Calculated properties

1. Pd<sub>3</sub>W [Pm-3n]: HSE06 theoretical bandgap energy 0.00 eV